Calculated properties

Within r2SCAN+SOC, Ca3NF3 (space group Pm-3m) is found to have a valence-band spin-orbit splitting Δ_SO of 0.001 eV, a spin-splitting energy ΔE (VB) of 0.00 meV, a valence-band spin-splitting coefficient α of 0.00 eV Å, a conduction band spin-splitting energy of 0.00 meV and a CB spin-splitting coefficient α of 0.00 eV Å.